When a (111)-oriented surface of Pd (Fm-3m) (thickness t = 4.5 Å) is calculated with r2SCAN+SOC (remark: doubtful: it includes the strain energy of another functional's geometry), the surface energy is 1.5 J/m2. Measurements on Pd (fcc, Fm-3m) find a mean surface energy of 2.1 J/m².
We ran DFT (PBEsol) on a (11-20)-oriented surface of magnesium zinc selenide (MgZn<sub>2</sub>Se<sub>3</sub>) (P3m1) (thickness t = 8.1 Å) and found that its surface energy is 0.4 J/m2.
When the (001) surface of alpha-cristobalite SiO2 (P43212) (8.8 Å film) is calculated with DFT (PBE) (remark: doubtful: it includes the strain energy of another functional's geometry), the surface energy is 1.9 J/m2. Experiment gives SiO2 (amorphous) a mean surface energy of 0.27 J/m² (surface enthalpy).
We ran DFT-LDA on the (11-20) surface of Pb2SeTe (R-3m) (4.5 Å film) and found that its surface energy is 0.3 J/m2.
When the (11-20) surface of AlGaP2 (P3m1) (5.8 Å film) is calculated with DFT (PBEsol) (remark: doubtful: it includes the strain energy of another functional's geometry), the surface energy is 0.9 J/m2.
We ran PET-OMAD-S (machine-learned potential) on the (100) surface of InB2P3 (Imm2) (3.4 Å film) and found that its surface energy is 0.9 J/m2.
When the (001) surface of InBi (P4/nmm) (4.9 Å film) is calculated with PET-OMAD-S (machine-learned potential), the surface energy is 0.3 J/m2.
When a (010)-oriented surface of Ti<sub>2</sub>HfCN<sub>2</sub> (Imm2) (thickness t = 8.7 Å) is calculated with r2SCAN meta-GGA, the surface energy is 1.6 J/m2.
When a (010)-oriented surface of yttrium indium nitride (Y<sub>4</sub>InN<sub>5</sub>) (Immm) (thickness t = 9.7 Å) is calculated with DFT (PBE) (remark: doubtful: it includes the strain energy of another functional's geometry), the surface energy is 0.9 J/m2.
When the (11-20) surface of Y2GaInN4 (R-3m) (8.4 Å film) is calculated with revPBE (remark: doubtful: it includes the strain energy of another functional's geometry), the surface energy is 1.6 J/m2.
We ran PET-OMAD-S (machine-learned potential) on a (110)-oriented surface of magnesium tin sulfide (MgSnS<sub>2</sub>) (P4/mmm) (thickness t = 8.4 Å) and found that its surface energy is 0.3 J/m2.
When a (001)-oriented surface of cubic Na<sub>3</sub>SbSe<sub>4</sub> (I-43m) (thickness t = 18.5 Å) is calculated with r2SCAN+D4 (remark: doubtful: it includes the strain energy of another functional's geometry), the surface energy is 0.3 J/m2.
We ran MACE-MPA-0 (machine-learned potential) on a (100)-oriented surface of Ru<sub>3</sub>Ga intermetallic (I4/mmm) (thickness t = 5.6 Å) and found that its surface energy is 2.2 J/m2.
When the (100) surface of CuAl6 (C2/m) (16.8 Å film) is calculated with EAM (force field), the surface energy is 1.0 J/m2.
When the (110) surface of CuIn4 (Ccce) (5.5 Å film) is calculated with DFT-LDA (remark: doubtful: it includes the strain energy of another functional's geometry), the surface energy is 0.6 J/m2.
We ran EAM (force field) on a (001)-oriented surface of fcc Ru (thickness t = 21.0 Å) and found that its surface energy is 2.9 J/m2.
We ran DFT (PBEsol) on a (010)-oriented surface of titanium platinum nickel silicide (Ti<sub>2</sub>PtNiSi<sub>2</sub>) (P2<sub>1</sub>/m) (thickness t = 5.6 Å) and found that its surface energy is 2.7 J/m2.
We ran DFT (PBE) on a (0001)-oriented surface of hcp Pb (thickness t = 17.5 Å) and found that its surface energy is 0.3 J/m2. Experimentally, Pb (Fm-3m) has a mean surface energy of 0.56 J/m² (generally measured just below the melting point).
When a (100)-oriented surface of titanium platinum silicide (TiPtSi<sub>2</sub>) (Pmn2<sub>1</sub>) (thickness t = 6.1 Å) is calculated with optB88-vdW (remark: doubtful: it includes the strain energy of another functional's geometry), the surface energy is 1.2 J/m2.
When a (100)-oriented surface of rutile TiO<sub>2</sub> (P4<sub>2</sub>/mnm) (thickness t = 9.2 Å) is calculated with revPBE (remark: doubtful: it includes the strain energy of another functional's geometry), the surface energy is 0.5 J/m2. Experimentally, TiO2 (rutile, P42/mnm) has a mean surface energy of 2.2 J/m² (calorimetry).
When a (100)-oriented surface of scandium aluminum nitride (Sc<sub>3</sub>Al<sub>2</sub>N<sub>5</sub>) (C2/m) (thickness t = 4.4 Å) is calculated with DFT (PBEsol), the surface energy is 3.4 J/m2.
We ran DFT (PBE) on the (11-20) surface of GaBAs2 (P3m1) (3.7 Å film) and found that its surface energy is 0.3 J/m2.
When a (11-20)-oriented surface of InGaNAs (P3m1) (thickness t = 5.7 Å) is calculated with DFT-LDA (remark: doubtful: it includes the strain energy of another functional's geometry), the surface energy is 0.8 J/m2.
When a (0001)-oriented surface of manganese germanide (Mn<sub>3</sub>Ge) (P6<sub>3</sub>/mmc) (thickness t = 8.2 Å) is calculated with DFT (PBEsol), the surface energy is 2.2 J/m2.